We ran SCAN on v_Na^0 in Na2PdH4 (I4/mmm, No. 139) (28 atoms per supercell, pure elements as reference) (remark: doubtful: it includes the strain energy of another functional's geometry) and found that its ΔEf is 4.00 eV.
We ran PBEsol+DMFT on RbMnP (P4/nmm, No. 129) and found that its largest screened d-shell local moment in the paramagnetic phase is 1.847 μB and its largest instantaneous d-shell magnetic moment is 2.563 μB.